{"compound": "Si3Ge3N8", "space_group": "R-3m", "system": "on the lattice of Zr3Si3N8", "method": "HISS+SOC", "lowest optical-branch frequency at the BZ center (negative for an imaginary mode) [cm^-1]": 173.7}
{"compound": "Mg2TiGeO6", "space_group": "R3, No. 146", "method": "PBEsol+DMFT", "largest lasting magnetic moment of any d shell in the paramagnetic regime [μB]": 0.029, "max. d-shell μ_inst [μB]": 1.150}
{"compound": "Cd4SSe2Te", "space_group": "P-4m2, No. 115", "method": "DFT (PBEsol)", "enthalpy of formation [eV/atom]": -0.51}
{"compound": "Hf3NbN4", "space_group": "Pmm2", "method": "SevenNet-0 (machine-learned potential)", "cell volume per atom [A^3/atom]": 11.8}
{"compound": "Si3C", "space_group": "P3m1", "system": "at 3 GPa", "method": "DFT (r2SCAN)", "dilatation ΔV/V [%]": -2.453}
{"compound": "BaYPd2Al4", "space_group": "Amm2, No. 38", "method": "hybrid DFT (HSE06)", "enthalpy of formation [eV/atom]": -0.71}
{"compound": "LiVOsGe", "space_group": "F-43m, No. 216", "method": "DFT (LDA)", "cell volume per atom [A^3/atom]": 12.6}
{"compound": "OsPt5", "space_group": "Cmmm", "method": "DFT (r2SCAN)", "enthalpy of formation [eV/atom]": 0.09}